Simulation summary

Formula; Symmetry; Case; Method; Remark; Result
carbon-doped oxide (SiCOH) with two CH3 for every three Si (amorphous Si27C18O45H54 model); -; one CO molecule, saddle-point configuration at one amorphous cell's bottleneck, nearest atom 1.91 Å from the bottleneck center in the gas-free matrix, minimum penetrant–matrix distance C–H 2.48 Å; r2SCAN+rVV10; "the glass is a bond-switching model; the top is approximate, as no saddle converged"; "highest harmonic frequency from the guest-only partial Hessian 2170 cm⁻¹; 2nd highest guest harmonic frequency in the frozen-host approximation 140 cm⁻¹; 3rd highest harmonic normal-mode frequency of the gas species with the glass network fixed 80 cm⁻¹; 4th highest harmonic frequency of the guest (host atoms fixed) 80 cm⁻¹; 5th highest harmonic frequency of the guest (host atoms fixed) 60 cm⁻¹"
otherwise H-passivated Si(110) surface; -; reaction B2H6(g) → BH3* + BH3(g) (dissociative adsorption) at two bonded surface atoms (bare Ge and bare Ge), 1.25 nm² simulation cell; rev-vdW-DF2//r2SCAN+rVV10; "r2SCAN+rVV10 missed its lab check on barriers; the products lie above the transition state; the saddle covers only part of the step"; "Ea (relative to the adsorbed state) 0.92 eV; transition state energy with respect to the isolated reactants 0.64 eV; energetic span δE, max(Ej − Ei) with state j after state i, desorption included 1.35 eV"
Ir(111), with a quarter layer of O in fcc hollows (2×2); -; "C atom (in CO; bonded to O, and to O of the surface) of reacted dicobalt hexacarbonyl tert-butylacetylene (split into C10H10Co2O4 (on Ir), CO (on Ir and O) and CO2 (with O from the slab, with no bond to the surface)), coverage 0.98 per nm²"; r2SCAN on r2SCAN+rVV10 geometries; other products may be lower; "ground-state QTAIM charge of C 2.23 e; Bader charge of C with the core hole (hole charge included) 0.97 e; increase in the adsorbate's Bader electron population with the core hole (an overestimate of the charge transfer) 1.65"
amorphous form of InGaZnO4; -; metal with a share of the trapped electrons at an O vacancy (charge 0); r2SCAN ΔSCF; "not checked against measurements; a learned potential made the glass; some sites may ionize in a larger cell; some sites include a lasting rearrangement of the glass"; "Ga 2p ⟨ΔEb⟩ over 38 Ga sites (zero at the mean Ga binding energy of the film without defects) -0.40 eV; lowest Ga 2p binding energy shift among 38 Ga sites with respect to the Ga average in the defect-free film -1.16 eV; Ga 2p core-level binding energy shift relative to the Ga average in the defect-free film (maximum over 38 sites where the atom is Ga) 0.34 eV; Ga 2p binding energy shift scatter (1σ, 38 sites where the selected atom is Ga) 0.33 eV; mean shift in Ga 2p core-electron binding energy (ΔCEBE) across the 30 sites whose first coordination shell is 3 O, measured from the Ga average in the defect-free film -0.45 eV; mean shift in Ga 2p core-electron binding energy (ΔCEBE) across the 7 sites whose first coordination shell is 4 O, measured from the Ga average in the defect-free film -0.21 eV"
C16 CuAl2; -; -; DFT-HSE06; not checked against measurements; "ρ₀λ product along a (constant mean free path approximation) 8.29 ×10⁻¹⁶ Ω m²; c-axis ρ₀λ figure of merit in the constant-mean-free-path approximation 6.74 ×10⁻¹⁶ Ω m²; orientation-averaged ρ₀λ figure of merit in the constant-mean-free-path approximation 7.70 ×10⁻¹⁶ Ω m²"
H2O(a) + O(a) → 2 OH(a) step at the molybdenum (111) surface; -; -; RPBE//rev-vdW-DF2; not checked against measurements; reaction energy with each species adsorbed separately -0.54 eV
a 2-atom W cluster on hydroxylated α-Al2O3(0001), with 15.3 bridging OH per nm²; -; lowest form found, unreacted with the surface; DFT-PBEsol; "the same calculation in r2SCAN+rVV10 missed its lab check; may include a change of the surface itself; rests on an intact structure that is metastable against reacting with the surface"; "binding energy per atom relative to isolated adatoms (positive = bound) 2.36 eV; energy cost of splitting off one atom as an isolated adatom 4.71 eV; energy per atom relative to the bulk metal 5.67 eV; per-atom atomisation energy of the adsorbed cluster into gas-phase atoms, leaving the clean slab 3.47 eV"
PtSi; Pnma, no. 62; unsupported 1.12-nm-thick nanosheet with (100) faces, made, 16 atomic planes, Si termination top and bottom, bulk-truncated d12(Si–Pt) = 0.96 Å, 300 K, I ∥ [001]; DFT-r2SCAN; not checked against measurements; "width-normalized ballistic conductance 3.30 G₀/nm; ballistic conductance per unit area 0.228 ×10¹⁵ S/m²; bulk-normalized ballistic conductance per area 0.582; σ/σ_bulk in the constant relaxation time approximation with τ = τ_bulk 0.382"
surface reaction cyclo[C(CH2CH3)(SiI3)CHCHCHCH](ads) → EtCp(ads) + SiI3(ads) on Ru/Si-terminated RuSi(110) (CsCl structure); -; -; harmonic transition-state theory on optB88-vdW//rev-vdW-DF2; "the same calculation in rev-vdW-DF2 missed its lab check on barriers; a lower path, on which other bonds change too, may exist; only an estimate, as no saddle converged"; "log10 k_fwd (s⁻¹) at 200 °C 6.2; log10 k_fwd (s⁻¹) at 300 °C 7.2; log10 k_fwd (s⁻¹) at 400 °C 8.0; log₁₀(k_−1/s⁻¹), reverse step, per site with θ = 1 for each reacting adsorbate, T = 300 °C -6.8; log₁₀ of the surface reaction probability per collision from the gas phase at 300 °C 0.0"
sigma-5 (310)[001] symmetric tilt grain boundary in fcc Cu with Sc impurity; -; solute on the Cu site 2.1 Å away from the interface plane, boundary area of 0.81 nm² per solute atom; DFT-r2SCAN; this method missed its lab check; solute segregation energy, referenced to a substitutional site in bulk Cu (negative values favour segregation) -0.31 eV
Si; -; N_i, charge 0, spin 1/2, about Cs symmetry, nucleus: Si with 4 Si at 2.37 to 2.46 Å, 3.29 Å from the atom with the most spin; DFT-HSE06; -; "local spin population from Voronoi analysis 0.055 electrons; l = 0 projected spin population in the atom's PAW sphere 0.010 electrons; Np↑ − Np↓ in the atom's PAW sphere 0.001 electrons; integrated d spin density inside the atomic PAW sphere 0.007 electrons"
gas-phase reaction Ti(tBu)(NMe2)3 → Ti(NMe2)3 + tBu; -; -; ωB97M-V//PBE0-D3(BJ); unsure, as CCSD(T) disagrees; "enthalpy of bond dissociation at 298 K 215.1 kJ mol⁻¹; reaction Gibbs energy, ΔrG, at T = 298 K and p = 1 bar 153 kJ mol⁻¹; reaction Gibbs energy, ΔrG, at T = 500 K and p = 1 bar 111 kJ mol⁻¹; reaction Gibbs energy, ΔrG, at T = 700 K and p = 1 bar 70 kJ mol⁻¹"